Task: estimate the r2SCAN+rVV10 result for a 5-layer stack of WSe2 in AbA CaC AbA BaB AcA stacking (sites lettered from the bottom, anions in capitals) (remark: not checked against measurements).
Answer: ⟨φ⟩_5 − ⟨φ⟩_4 (layer averages of the electrostatic potential at the atoms, numbered from the lowest layer) -53.8 mV and upward e⁻ transfer (layer 4 → layer 5) 1.49 ×10¹² cm⁻²